We ran DFT (r2SCAN) on an argon interstitial in RhAl (space group Pm-3m, cubic) (at 1 bar Ar, assuming no compound formation) (remark: not checked against measurements; the small cell strains the interstitial, raising its energy) and found that its log10 of the solubility in Ar atoms per host atom (100 °C) is -187.4, its log10 of the solubility in Ar atoms per host atom (400 °C) is -106.7 and its log10 of the solubility in Ar atoms per host atom (800 °C) is -69.3.
We ran RPBE on rescaled r2SCAN geometries on interstitial Ar in Ti5Si3 (space group P63/mcm) (under 1 bar of Ar, if no compound forms) (remark: not checked against measurements) and found that its log10 of the solubility in Ar atoms per host atom (100 °C) is -80.6, its log10 of the solubility in Ar atoms per host atom (400 °C) is -48.0 and its log10 of the solubility in Ar atoms per host atom (800 °C) is -32.9.